We ran HISS on V_O near the a-La2O3/a-SiO2 interface (layer: amorphous SiO2, distance from interface 1: 6.0 Å, bonded atoms: 2 Si) (remark: one site in one model; a metastable level in HSE06; the same calculation in HSE06 missed its lab check) and found that its transition level above valence band of amorphous La2O3 (+2/+1) is 1.08 eV, its transition level above valence band of amorphous La2O3 (+1/0) is 0.35 eV and its transition level above valence band of amorphous La2O3 (-1/-2) is 4.98 eV.